HSE06 predicts that the (11-20) surface of SrYAu$_2$Zn$_2$ [P-3m1, trigonal] (4.5 Å film) has a calculated band gap of 0.00 eV.